When Cd4PoTe3 in I-42m, #121 is calculated with HSE06 with spin-orbit coupling, the HSE06+SOC band gap is 0.73 eV and the E_inv (HSE06, negative for inverted bands) is 0.74 eV.

We ran HSE06 with spin-orbit coupling on InNHBr in Pmn21 and found that its HSE06+SOC band gap is 2.56 eV.